- Al<sub>2</sub>O<sub>3</sub> on (001) silicon, interstitial H (charge +1; 7.8 Å into the Si from the interface; nearest its centre are H at 0.0 Å, Si at 1.6 Å and Si at 1.6 Å) in a stack: PBEsol on HSE06 geometries (remark: atoms' shifts narrowly missed their lab check; one small model of the interface) mean initial-state Si 2p core-level shift (CLS) in binding energy due to the defect for 2 atoms at 4.1 Å from its centre 0.32 eV
- a free-standing (101) film of 8 cation layers cut from polar orthorhombic (Pca21) Hf0.5Zr0.5O2, polar axis c, Hf and Zr in alternate planes, with 3 × (O added as a peroxide) on each face per 37 Å² cell: r2SCAN+rVV10 (remark: not checked against measurements) effective CN in cation plane 7, counted from the surface toward which the polarization points 6.5, effective CN in cation plane 8, counted from the surface toward which the polarization points 6.9
- interstitial H near the interface of amorphous HfO2 on amorphous SiO2, 4.0 Å into the amorphous HfO2 from interface 1, bonded to 1 O at charge +2, bonded to 3 Hf at charge -1: DFT (r2SCAN) (remark: one site in one model; one charge is only metastable; the glass itself may hold the carrier; the H stays a proton, with its electrons on the stack's own atoms; the same calculation in HSE06 missed its lab check) +1/0 CTL referenced to the VBM of amorphous HfO<sub>2</sub> 4.78 eV
- α-Al<sub>2</sub>O<sub>3</sub>, defect pair of a Zn-for-Al substitution and H in an interstitial position, charge -1, spin 1/2, about C3 symmetry, nucleus: O with 4 Al at 1.88 to 1.99 Å and 1 H at 2.04 Å, 2.04 Å from the atom with the most spin, mean of 3 alike: DD-PBE0 on HSE06 geometries (remark: this charge is never the stable one) ¹⁷O isotropic hyperfine coupling constant -38.7 MHz, ¹⁷O anisotropic HFCC A<sub>aniso</sub> (A∥ = A<sub>iso</sub> + 2A_aniso) -9.15 MHz, oxygen-17 quadrupole coupling constant (QCC) 2.28 MHz, Voronoi atomic spin population ρ 0.049 electrons